DFT results

ωB97X-D3(BJ) run on gaseous FeBr(CO)3⁻, triplet, anion of: bromotricarbonyliron finished: Fe–Br interatomic distance = 2.396 Å, Fe–C distance (center to ligand) = 1.825 Å, ∠Br–Fe–C = 119 deg, minimum C-Fe-C angle = 98 deg, largest C–Fe–C bond angle = 99 deg